DFT results

When the magnesium–chlorine complex (Mg_Zr–Cl_O) in m-ZrO2 (charge 0, spin 1/2, on the O site with 3 Zr at a mean 2.09 Å, about C1 symmetry, nucleus: Zr with 7 O at 2.05 to 2.33 Å, 2.15 Å from the atom with the most spin) is calculated with DD-PBE0 on HSE06 geometries (remark: this charge is never the stable one; the isotropic part lacks core polarization), the axial ⁹¹Zr hyperfine coupling b (A∥ = a + 2b) is 0.49 MHz.